Computed values

DFT (PBEsol) run on BaScO2I in Cmcm, neutral O vacancy, 30-atom cell, from the pure elements finished: formation enthalpy = 6.18 eV
PET-OMat-S (machine-learned potential) run on Ti3C2Si in P63/mmc, neutral C vacancy, 48-atom cell, from the pure elements finished: formation enthalpy = 2.40 eV
PET-OMat-S (machine-learned potential) run on trigonal Hf3CN2 in P-3m1, neutral C monovacancy, relative to the pure elements, supercell of 24 atoms finished: formation enthalpy = 2.11 eV
PBE+D3(BJ) run on monoclinic Mo4S5Se3 in Pm, neutral antisite Se on the S sublattice (site 1 of 5), relative to the pure elements, supercell of 24 atoms finished: formation enthalpy = 0.50 eV
r2SCAN meta-GGA run on monoclinic HfTi3O8 in Cm, neutral O monovacancy (site 4 of 8), relative to the pure elements, supercell of 36 atoms (remark: doubtful: it includes the strain energy of another functional's geometry) finished: formation enthalpy = 6.17 eV
SevenNet-0+D3(BJ) (machine-learned potential) run on tetragonal GaAlP2 in P-4m2, neutral antisite P on the Al sublattice, relative to the pure elements, supercell of 32 atoms finished: formation enthalpy = 1.64 eV
DFT (PBEsol) run on trigonal WSiC2 in P3m1, neutral antisite C on the Si sublattice (site 2 of 2), relative to the pure elements, supercell of 32 atoms finished: formation enthalpy = 3.78 eV
DFT (PBEsol) run on Hg2ZnS2Se in P3m1, neutral Hg-on-Zn antisite, 24-atom cell, from the pure elements (remark: doubtful: it includes the strain energy of another functional's geometry) finished: formation enthalpy = 0.60 eV
r2SCAN meta-GGA run on Ba2Pd7Hg3O14 in C2/m, neutral Hg interstitial, 26-atom cell, from the pure elements finished: formation enthalpy = 2.16 eV
PET-MAD-S 1.6 (machine-learned potential) run on Hf2Ge in I4/mcm, neutral Hf vacancy, 24-atom cell, Ge-rich finished: formation enthalpy = 2.17 eV
PW91 run on Sc3Ga2N5 in C2/m, neutral Ga vacancy, 30-atom cell, from the pure elements (remark: doubtful: it includes the strain energy of another functional's geometry) finished: formation enthalpy = 4.85 eV
PET-OMat-S (machine-learned potential) run on cubic Ag in Fm-3m, neutral interstitial Ag, relative to the pure elements, supercell of 27 atoms finished: formation enthalpy = 3.87 eV
DFT-LDA run on B2 IrAl in Pm-3m, neutral N interstitial, 32-atom cell, Ir-rich finished: formation enthalpy = 2.85 eV
r2SCAN meta-GGA run on Au2O in the cuprite structure, neutral interstitial Au, Au-rich environment, 24 atoms per supercell (remark: doubtful) finished: formation enthalpy = 1.71 eV
r2SCAN meta-GGA run on monoclinic HfAl3 in C2/m, neutral antisite Al on the Hf sublattice, Hf-rich environment, 32 atoms per supercell finished: formation enthalpy = 3.04 eV
PET-OMat-S (machine-learned potential) run on Mg6CdZnO8 in P4/mmm, neutral Zn-on-Mg antisite (site 2 of 3), 32-atom cell, from the pure elements finished: formation enthalpy = 2.76 eV